According to r²SCAN+rVV10, BaScAlTe4 (I-4, #82) has a shear modulus of elasticity of 12 GPa and an E of 30 GPa. According to DFT-r2SCAN, Ca2Cu5Co4AuGe4O24 (Fddd, #70) has an E_f of -1.41 eV atom⁻¹. At the r²SCAN+U level, MoAsO4 (Pna21) shows an atomic volume of 13.1 Å³ per atom. According to DFT-r2SCAN, Pa2CoC2 (I4/mmm, #139) has an atomic volume of 15.4 Å³ per atom. According to DFT-r2SCAN, Cd2Sc2O5 (Amm2, #38) has an atomic volume of 13.1 Å³ per atom. At the an optimally tuned hybrid (PBE-based, with a spin-orbit correction) level, silver aluminate (Fmmm, #69) shows an excess of the minimum direct energy gap over Eg as predicted by the optimally tuned hybrid of 0.32 eV. At the PET-MAD, harmonic, on a structure that the potential relaxed and DFT didn't level, Y3CuAs2O2 (Pnma) shows a minimum optical mode frequency at Γ from a machine-learning force field (MLFF, imaginary modes negative) of 51 cm⁻¹, an ω_max(Γ) (MLIP, no LO-TO splitting) of 554 cm⁻¹, a lowest phonon frequency at cell-doubling wavevectors from a machine-learning potential (negative if imaginary) of 32 cm⁻¹, an imaginary soft-mode frequency from an ML potential (most negative value, 0 if none) of 0 cm⁻¹, a phonon ω_max (MLIP) of 564 cm⁻¹ and a ⟨ωph⟩ (ML potential) of 220 cm⁻¹. According to DFT-r2SCAN, SrCuF6 (P-1) has a D_calc of 4.54 g cm⁻³, a formation energy with respect to competing phases of -5 meV atom⁻¹ and a cohesion energy of 3.80 eV atom⁻¹. At the r²SCAN+U level, Ac2FeAlO6 (R-3, #148) shows an atomic volume of 12.1 Å³ per atom. According to r²SCAN+U, InWO4 (Cmmm, #65) has a B0 of 214 GPa. At the DFT-r2SCAN level, BaNiC (P3, #143) shows an E_f of -0.02 eV atom⁻¹. At the DFT-r2SCAN level, Co3Pd4 (I4/mmm, #139) shows an atomic volume of 13.3 Å³ per atom. According to r²SCANh, CsInSiO4 (C2221) has an atomic volume of 18.4 Å³ per atom. At the r²SCAN+DMFT at 600 K with a fixed double counting, paramagnetic level, gamma′-tetranickel nitride shows an Eg (DMFT, paramagnetic) of 0.0 eV, a largest equal-time local moment ⟨m_z²⟩^(1/2) from dynamical mean-field theory (DMFT) of 1.04 μ_B and a largest dynamically screened local magnetic moment along a single axis in the paramagnetic phase (DMFT) of 0.55 μ_B. According to r²SCAN+rVV10, TeS7 (P21, #4) has a D_calc of 2.61 g cm⁻³, a formation energy with respect to competing phases of 32 meV atom⁻¹ and a cohesion energy of 2.97 eV atom⁻¹. According to r²SCAN+rVV10, BaCr2Te4 (P-1) has a D_calc of 5.55 g cm⁻³, a formation energy with respect to competing phases of 38 meV atom⁻¹ and a cohesion energy of 3.71 eV atom⁻¹.